[r²SCAN+rVV10, for the best-conducting or the mean polarisation] NaBa2Bi3 (I4mm): energy of the lowest plasmon for the best-conducting or the mean polarisation = 9.63 eV
[r²SCAN+D4] As4O7 (R-3m): energy of formation = -1.25 eV per atom
[r²SCAN+rVV10] LiSn2Br5 (C2/c): density = 4.79 g/cm³, cohesive energy = 3.04 eV/atom
[phonons alone in PBEsol, at 300 K] YPdGa2 (Cmcm): mean free path of electrons at 300 K = 7.2 nm